PBEsol+D3(BJ) run on MgO (magnesium oxide), (110) slab, 6.0 Å film finished: VBM depth below vacuum = 4.44 eV; vs experiment: MgO (Fm-3m): ionisation energy = 6.7 eV (MIES)
r2SCAN run on Al3AsP2O12 (C2, no. 5) (remark: doubtful: it includes the strain energy of another functional's geometry) finished: mixing energy relative to AlAsO4 and AlPO4 in the P3121 structure = 0.939 meV/atom
GFN1-xTB (tight binding) run on CGeSi6 (P3m1, no. 156), In on the Ge site (In_Ge), 1 in 4 finished: electronic density of states near the Fermi level (within about 0.4 eV) = 0.242 states/eV per atom
PBE run on RhIr (Pmmm, no. 47), (110) slab, 8.9 Å film finished: WF = 5.34 eV
PBEsol run on SiGe3H, freestanding sheet, with Br for the outermost H finished: EA = 5.15 eV
PBE run on Nb2TaTiN4 (P3m1, no. 156), neutral vacancy on the Ti sublattice (V_Ti), under +1.5% of biaxial strain in the (0001) plane, 32-atom cell (remark: doubtful: the average over energy may be far from the value at the Fermi level itself, and can even change the other way) finished: electronic density of states near the Fermi level (within about 0.4 eV) = 0.279 states/eV per atom
HSE06@PBE run on ZnSrNF (P4/nmm, no. 129), (100) slab, 5.5 Å film finished: VBM depth below vacuum = 4.32 eV
r²SCAN+D3(BJ) run on Sn2Hf2S3Te3Se2 (Pm, no. 6) finished: theoretical Eg = 0.00 eV